Simulation summary

| Formula | Space group | Case | Method | Result |
|---|---|---|---|---|
| rhombohedral Hf₂Zr₂C₃O | R3̄m | sulfur on the oxygen site, sublattice concentration 1/4 | DFT (r2SCAN) | density of states N(E) averaged over approximately E_F ± 0.4 eV 0.293 states/eV per atom |
| monoclinic PbN₃Cl | P2₁/m | - | r2SCAN+rVV10 | calculated max. energy gap near E_F 3.179 eV; calculated energy gap between occupied and unoccupied states 3.179 eV |